Simulation summary

A surface Zn atom (bonded to 3 O, and to N of the adsorbate; 0.1 Å above the adsorbate-free surface's top heavy atom; one of 2 alike) beside the adsorbed product of the step SiH2(NEt2)2 → SiH2(NEt2)* + NEt2* on pristine (10-10)-oriented slab of wurtzite-phase ZnO (surface concentration Γ = 0.75 nm⁻²) was studied in r2SCAN ΔSCF on r2SCAN+rVV10 geometries (remark: its lab check passed, but had no case like this; its calibration, in a metal, may not carry over; the product may have lower forms), where its core-level Zn 2p3/2 binding energy (from the vacuum level of the adsorbate-free surface, calibrated to one measured line) equals 1026.09 eV.